Calculated properties

| formula | space group | case | method | elastic strain energy [meV/atom] | mean in-plane normal stress in the tension-positive convention [GPa] |
|---|---|---|---|---|---|
| PbSnSe2 | P4/mmm | +1.6% biaxial strain in the (001) plane, other dimensions held | r2SCAN+SOC | 6.037 | 2.090 |